Computed values

- hausmannite (Mn3O4), neutral Mn vacancy (site 1 of 2), calculated in a cell of 28 atoms: PBE (remark: not the ground state) net spin magnetization integrated over the cell 44.99 μB, maximum local spin moment 3.855 μB
- orthorhombic GeS, free-standing 2D crystal, layer count 4: LDA (remark: doubtful) electron effective mass 0.54 m0
- w-BN, S substituting for N, substitution level 1/18: RPBE (remark: doubtful) net spin magnetization integrated over the cell 0.308 μB, maximum local spin moment 0.015 μB
- TiWAlSn3 [Cc, #9]: PBEsol electronic DOS in a window of about ±0.4 eV centered on the Fermi energy 0.575 states/eV per atom
- WPtNi [Imm2, #44]: PBEsol cell volume per atom 13.6 Å³ per atom
- Y3TaO7 [Cmcm, #63]: r²SCAN D_calc 6.445 g cm⁻³, mean nearest-neighbour (NN) spacing 2.088 Å, lattice constant a 10.55 Å, b-axis length 7.314 Å, c-axis length 7.472 Å, mean nearest-neighbour (NN) distance of yttrium for a coordination number of 4 2.284 Å
- HfOS [P213, #198], (001)-oriented surface, thickness t = 11.3 Å: PBE0@PBE calculated lowest direct band-gap energy E_dir 4.029 eV
- KF [Fm-3m, #225], (001)-oriented surface, thickness t = 21.3 Å: PBEsol surface energy σ 0.19 J/m²
- Ni3Fe [I4/mmm, #139], Mn substituting for Fe, substitution level 1/8: PBE lattice constant a 3.546 Å, c-axis length 7.093 Å, ⟨dNN⟩ (dopant site, 12-fold coordination) 2.522 Å, ΔV/V (per-atom volumes) 0.306 %
- SnGe2STe2 [Cm, #8], (010)-oriented surface, thickness t = 8.4 Å: PET-OMat-S (machine-learned potential) surface energy σ 0.22 J/m²
- ordered KBr0.5Cl0.5 [P4/mmm, #123], neutral Br vacancy, calculated in a cell of 32 atoms: r²SCAN mean outward NN displacement Δr around the defect -0.009 Å, maximum displacement of a host atom from its unrelaxed position 0.033 Å
- Mg3HgGe2Se8 [C2]: optB88-vdW ΔH_mix relative to Hg2GeSe4 (I-4) and Mg2GeSe4 (I-4) -0.511 meV per atom
- ZrTiSi4 [Amm2], (010) surface, 5.4 Å film: PBEsol mean nearest-neighbour (NN) spacing 2.511 Å, slab thickness between the outermost nuclei 3.888 Å, minimum interatomic distance 2.387 Å
- ordered Ga0.5Al0.5P [P3m1, #156], (11-20)-oriented surface, thickness t = 7.7 Å: HSE06@PBE ionization potential (IP) 6.13 eV
- Ga3PAsSb [Imm2, #44], (010)-oriented surface, thickness t = 4.1 Å: WC ionization potential (IP) 4.66 eV
- BiSb [R3m, #160], (11-20)-oriented surface, thickness t = 13.3 Å: PBE EA 4.07 eV
- ordered Hg0.4Mg0.6S0.8Se0.2 [R3m, #160], (11-20)-oriented surface, thickness t = 8.2 Å: HSE06 EA 3.85 eV
- Zr4AgCu [C2/m, #12], (100)-oriented surface, thickness t = 17.1 Å: PBEsol electronic DOS in a window of about ±0.2 eV centered on the Fermi energy 1.067 states/eV per atom
- CeAlSi [I41md, #109], (110)-oriented surface, thickness t = 4.4 Å: PET-OMat-S (machine-learned potential) surface energy σ 0.94 J/m²
- Tl2O [R-3m], sheet, 1 layer: r²SCAN+rVV10 (remark: doubtful) harmonic average of the effective mass of holes over crystal directions 0.281 m0
- GeSi2C3 [P3m1], Al substituting for Si (site 3 of 4), 25% Al: PBEsol (remark: doubtful) net spin magnetization integrated over the cell 0.186 μB, maximum local spin moment 0.118 μB
- In3Ga3Se4Te2 [Cm, #8]: PBE+D3(BJ) ΔHf -0.44 eV/atom
- ordered HgTe0.5Se0.5 [P-4m2, #115]: Stillinger-Weber (force field) bulk elastic modulus 46 GPa
- D019 Ti3In, (0001)-oriented surface, thickness t = 4.7 Å: PBEsol work function φ 4.34 eV